Simulation summary

## a-Si$_{3}$N$_{4}$ with 4.3×10¹⁴ cm⁻² NH$_{2}$ and 4.3×10¹⁴ cm⁻² NH versus a-SiO$_{2}$ with 4.1×10¹⁴ cm⁻² OH, initial uptake of bis(cyclopentadienyl)dihydridomolybdenum with no inhibitor, precursor partial pressure 10 Pa
transition-state theory on optB88-vdW//r2SCAN+rVV10 (no better than guessing on published processes) results
remark: r2SCAN+rVV10 missed its lab check on sticking probabilities; first steps on ideal surfaces, not a film's selectivity; one patch of a glass that a learned potential made; the slab has a lower form; this approach missed its lab check on selectivity; uptake on SiO2 may be too high
log10 of the Si$_{3}$N$_{4}$/SiO$_{2}$ uptake rate ratio at 350 °C: -11.0